compound, case, functional, remark, energy of the conduction valley at 0.25 of the way from K to H relative to the band edge (undoped host) [eV], change on doping in the energy of the conduction valley at 0.25 of the way from K to H relative to the band edge [eV], depth of the valence valley at K below the valence band edge (undoped host) [eV], change on doping in the depth of the valence valley at K below the valence band edge [eV]
2H-phase MoSe2 (P63/mmc) with 4.17% Re-for-Mo substitution (dopant concentration 6.7×10²⁰ cm⁻³), "bulk layered crystal, periodic array of neutral dopants, at the undoped r2SCAN+rVV10 lattice, no spin-orbit coupling", LAK on r2SCAN+rVV10 geometries, not checked against measurements, 0.172, -0.003, 0.315, -0.003